DFT results

α-cristobalite SiO2(101) with 4.9 single silanols per nm², band of the O-H stretch of weakly hydrogen-bonded OH bonded to Si (the higher in wavenumber of 2 such; 2 modes per cell) at the reacting site before the step O-H* + Ru(EtCp)(dmpd) → O-Ru(dmpd)* + EtCpH (dmpd = 2,4-dimethylpentadienyl), 1.6 nm² cell | rev-vdW-DF2 (remark: such values missed their lab check in r2SCAN+rVV10) | ω_harm (intensity-weighted mean): 3622 cm^-1